Computed values

Y/F co-substituted polar orthorhombic ZrO2, Y at 12.5% of the cation sublattice and F at 6.25% of the anion sublattice, zero stress, one Zr28Y4O60F4 SQS supercell, coherent switching path through the t-phase
functional: DFT-r2SCAN
remark: not checked against measurements; the tetragonal structure is distorted
transition-state energy for polarization switching, relative to the initial polar state: 44.4 meV per formula unit
ΔE(reversed − initial), same dopant site occupancy: 17.8 meV per formula unit
Ps along c (ΔP/2): 45.5 μC/cm2